At the r2SCAN+rVV10 level, a neutral vacancy on the selenium sublattice in Sr<sub>4</sub>LaAsSe<sub>4</sub> (#87) shows a change of the net moment by a vacancy of 0.00 μB.
At the DFT (r2SCAN) level, a neutral vacancy on the sulfur sublattice in shandite-type Co<sub>3</sub>InSnS<sub>2</sub> shows a change of the net moment by a vacancy of 4.1 μB.
According to DFT (r2SCAN), a neutral vacancy on the selenium sublattice in TlNdSe<sub>2</sub> (#166) (remark: 4f moments left out) has a change of the net moment by a vacancy of 0.00 μB.
At the r2SCAN+rVV10 level, a neutral Pb vacancy in CaPbS2 (P4/mmm) shows a change of the net moment by a vacancy of 0.00 μB.